DFT results

The etch step F2(g) → F (on a further Si and a further Si) + F (on a further Si), with the surface's Si-Si parted (the first reaction of F2 near the C-Si back bond of (*Si)CF3; once the site has reacted with 2 F2; C in place of the reacting Si atom) on (2×1)-reconstructed Si(100) surface with each dimer atom capped by a single F (1.18 nm² cell) was studied in transition-state theory on HSE06-D3(BJ)//r2SCAN+rVV10 (remark: r2SCAN+rVV10 missed its lab check on barriers; another bond may react more easily; the saddle may be that of another motion), where its log10 of the rate of crossing the barrier in s⁻¹ (from the gas at 1 Torr, per free site, 25 °C) equals 1.1, its log10 of the rate of crossing the barrier in s⁻¹ (from the gas at 1 Torr, per free site, 250 °C) equals 2.0 and its log10 of the rate of crossing the barrier in s⁻¹ (from the gas at 1 Torr, per free site, 600 °C) equals 2.6.